Computed values

Q: What does rev-vdW-DF2 give for bond scission in CH2C(CH2)NC(CH2)N* to give CH2C(CH2)N* and CH2CN* on NiSi(010) with a mixed Ni–Si termination (axis convention b < a < c) (remark: the barrier may be too low, as DFT didn't follow the whole path)?
A: The length of the breaking N-C bond in the transition state is 2.23 Å, the ν_imag of the transition state (magnitude, slab frozen) is 189 1/cm, the net charge on the adsorbate at the saddle point (Bader partitioning) is -2.42 e and the zero-point energy contribution to the forward activation barrier is -0.09 eV.